{"formula": "C11H15N5O2", "sg": "P-1", "xc": "r²SCAN+rVV10", "shortest H–N bond length [angstrom]": 1.02, "shortest H–O bond length [angstrom]": 1.04, "shortest C–H bond length [angstrom]": 1.08, "shortest C–O bond length [angstrom]": 1.23, "shortest C–N bond length [angstrom]": 1.32}
{"formula": "Bi7ScTi6O24", "sg": "P1", "xc": "r2SCAN", "conduction-band effective mass at 6° to the b direction [m₀]": 0.84, "m_n* at 6° to the bc-plane normal [m₀]": 0.88}
{"formula": "LiMoO6As", "sg": "Pna2_1", "xc": "r2SCAN", "dE_g/dP [meV/GPa]": 32.3, "calculated dE_g/d ln V [eV]": -2.41, "calculated slope of the minimum direct gap vs. ln(V/V_0) [eV]": -2.05, "bulk modulus [GPa]": 74.4}
{"formula": "La2MnIr3Ge4", "sg": "P-4m2", "xc": "r2SCAN", "number of 5d electrons per iridium atom in filled states": 8.1, "DOS-weighted average of E − E_F over occupied Ir 5d states [eV]": -2.82, "number of 4s electrons per germanium atom in filled states": 1.4, "DOS-weighted average of E − E_F over occupied Ge 4s states [eV]": -9.17, "number of 4p electrons per germanium atom in filled states": 2.9, "DOS-weighted average of E − E_F over occupied Ge 4p states [eV]": -3.56}
{"formula": "HfCo4Ru", "sg": "F-43m", "xc": "r2SCAN", "main component V_zz of the EFG tensor at Hf [×10²¹ V/m²]": 0.00, "main component V_zz of the EFG tensor at Co [×10²¹ V/m²]": -3.99, "Co quadrupolar asymmetry parameter η_Q": 0.00, "absolute value of eQV_zz/h at the cobalt nucleus [MHz]": 40.5, "Co NQR frequency ν_NQR (highest line) [MHz]": 8.69, "main component V_zz of the EFG tensor at Ru [×10²¹ V/m²]": 0.00}
{"formula": "K4H5PO16S3", "sg": "P1", "xc": "r2SCAN", "shear modulus μ [GPa]": 13.8, "E-modulus [GPa]": 35.2, "Poisson's coefficient ν": 0.28, "density [g/cm3]": 2.34, "bulk modulus [GPa]": 25.2, "universal anisotropy": 1.1}
{"formula": "manganese(II) selenate (MnSeO4)", "sg": "Pmn2_1", "xc": "r²SCAN+U", "shortest Se–O bond length [angstrom]": 1.63, "shortest Mn–O bond length [angstrom]": 2.14}
{"formula": "Pt3NiCo2", "sg": "Cmmm", "xc": "HSE06", "calculated E_g [eV]": 0.00}
{"formula": "Au5Ca4Ba", "sg": "P4/mmm", "xc": "r2SCAN", "bulk elastic modulus [GPa]": 51}
{"formula": "MoW4V2", "sg": "P1", "xc": "r2SCAN", "average volume of vanadium atoms by Bader partitioning [Å^3]": 10.5, "average volume of tungsten atoms by Bader partitioning [Å^3]": 17.2, "average volume of molybdenum atoms by Bader partitioning [Å^3]": 15.6}
{"formula": "ZnAu4Pd3", "sg": "C2/m", "xc": "r2SCAN", "E_f [eV atom⁻¹]": -0.16}
{"formula": "KVO2Cl", "sg": "P21/m", "xc": "r²SCAN+U", "hole effective mass along b [m₀]": 1.8}
{"formula": "Ba4SbAs2", "sg": "I-42d", "xc": "r²SCAN+rVV10", "imaginary part of the interband dielectric function at 0.5 eV": 18, "imaginary part of the interband dielectric function at 0.75 eV": 11, "imaginary part of the interband dielectric function at 1 eV": 4.1, "imaginary part of the interband dielectric function at 1.25 eV": 1.1, "imaginary part of the interband dielectric function at 1.5 eV": 0.70, "imaginary part of the interband dielectric function at 2 eV": 2.2}
{"formula": "InAu6Sr2", "sg": "P-3m1", "xc": "r2SCAN", "orbital-resolved DOS at E_F for Sr 4d (eV⁻¹ per Sr atom)": 0.34, "orbital-resolved DOS at E_F for Au 5d (eV⁻¹ per Au atom)": 0.065, "orbital-resolved DOS at E_F for In 5s (eV⁻¹ per In atom)": 0.10, "orbital-resolved DOS at E_F for In 5p (eV⁻¹ per In atom)": 0.42}
{"formula": "Fe6TiGe6", "sg": "P6/mmm", "xc": "r2SCAN", "abs. cross section per particle volume (small sphere in water, 400–700 nm) [μm²/μm³]": 11, "abs. cross section per particle volume (small sphere in water, 700–1350 nm) [μm²/μm³]": 4.1}
{"formula": "C6H11BrN2O", "sg": "P-1", "xc": "r²SCAN+rVV10", "absolute value of eQV_zz/h at the bromine nucleus [MHz]": 14.5, "Br NQR frequency ν_NQR (highest line) [MHz]": 8.20}
{"formula": "CaBa5", "sg": "C2/m", "xc": "r2SCAN", "E_f [eV atom⁻¹]": -0.01}
{"formula": "SnCuPd", "sg": "I4mm", "xc": "r2SCAN", "unscreened plasma energy of the conduction electrons [eV]": 7.12, "minimum unscreened plasma energy over polarizations [eV]": 7.02, "energy of the lowest plasmon mode [eV]": 15.72, "plasmonic quality factor −ε_1/ε_2 at 633 nm": 1.1, "percentage of solar radiation absorbed by an opaque slab [%]": 31, "visible light transmission (VLT) through a 10 nm film [%]": 39}
{"formula": "Al5CuNiBa", "sg": "Imm2", "xc": "r2SCAN", "E_f [eV atom⁻¹]": -0.39}
{"formula": "half-Heusler PbAuDy", "xc": "r2SCAN", "average volume of dysprosium atoms by Bader partitioning [Å^3]": 18.2, "average volume of gold atoms by Bader partitioning [Å^3]": 28.5, "average volume of lead atoms by Bader partitioning [Å^3]": 31.1}
{"formula": "GaAu8Ge2", "sg": "P2/m", "xc": "r2SCAN", "unscreened plasma energy of the conduction electrons [eV]": 6.07, "minimum unscreened plasma energy over polarizations [eV]": 5.85, "energy of the lowest plasmon mode [eV]": 11.18, "plasmonic quality factor −ε_1/ε_2 at 633 nm": 1.1, "percentage of solar radiation absorbed by an opaque slab [%]": 26, "visible light transmission (VLT) through a 10 nm film [%]": 25}
{"formula": "GaNiHo", "sg": "Pnma", "xc": "r2SCAN", "number of 5d electrons per holmium atom in filled states": 2.2, "DOS-weighted average of E − E_F over occupied Ho 5d states [eV]": -2.49, "number of 3d electrons per nickel atom in filled states": 8.8, "DOS-weighted average of E − E_F over occupied Ni 3d states [eV]": -1.89, "number of 4s electrons per gallium atom in filled states": 1.2, "DOS-weighted average of E − E_F over occupied Ga 4s states [eV]": -6.73}
{"formula": "SnCo2Zr2", "sg": "Cmmm", "xc": "r2SCAN", "E_f [eV atom⁻¹]": -0.37}
{"formula": "Rb2NpBr2Cl4", "sg": "I4/mmm", "xc": "r²SCAN+rVV10", "Np-site μ_spin magnitude (incl. SOC) [Bohr magnetons]": 2.72}
{"formula": "Li2CoW2O8", "sg": "P-1", "xc": "r²SCAN+U shifted to the HSE06 gap", "n at 589 nm along the indicatrix axis 35° from the crystallographic c axis": 2.15, "RI at 589 nm (vibration direction 36° from a)": 2.21, "real part of the refractive index at 589 nm with the electric field 60° off the b axis": 2.29}
{"formula": "In2NbTi3N2", "sg": "P3m1", "xc": "r2SCAN", "volume [Å³ per atom]": 14.6}
{"formula": "Sn3Tl2Se6", "sg": "C2/m", "xc": "r²SCAN+rVV10", "CIE L*": 65, "a* (CIELAB colour)": -2, "yellowness (b*)": -4, "chroma in the CIE L*a*b* colour space": 4}
{"formula": "U2CeNa3Se6", "sg": "C2/m", "xc": "r²SCAN+rVV10 shifted to the HSE06 gap", "calculated absorption onset energy minus bandgap [eV]": 0.05, "direct-transition absorption onset at α = 10 × 10⁴ cm⁻¹ [eV]": 1.05, "optical absorption coefficient for vertical transitions at a wavelength of 589 nm [per μm]": 11, "ideal PCE at 0.5 μm absorber thickness (direct transitions only) [%]": 26.8}
{"formula": "Au2BaSbSe4", "sg": "I222", "xc": "r²SCAN+rVV10", "ω_p [eV]": 0.95, "Fermi velocity v_F (rms) [×10⁵ m/s]": 1.78, "resistivity–mean free path product (ρλ) [×10⁻¹⁶ Ω m²]": 108, "ω_p,min [eV]": 0.73, "largest principal plasma frequency [eV]": 1.07, "product of bulk resistivity and mean free path (ρ_0λ) along the optimal axis [×10⁻¹⁶ Ω m²]": 85.7}
{"formula": "triclinic CaSi2O5", "xc": "r2SCAN", "elastic constant C44 [GPa]": 121, "elastic constant C55 [GPa]": 57.6, "elastic constant C66 [GPa]": 97.6, "elastic constant C14 [GPa]": -1.8, "elastic constant C15 [GPa]": -27.0, "elastic constant C16 [GPa]": 23.4}
{"formula": "SeF", "sg": "P1", "xc": "r²SCAN+rVV10", "E(VB) − E(VB−1) [eV]": 0.42}
{"formula": "Rb2PbW3O12", "sg": "R-3m", "xc": "HSE06", "calculated smallest direct band-gap energy E_g,dir [eV]": 3.92, "calculated band gap with SOC [eV]": 3.66, "calculated minimum vertical band gap in the presence of SOC [eV]": 3.84}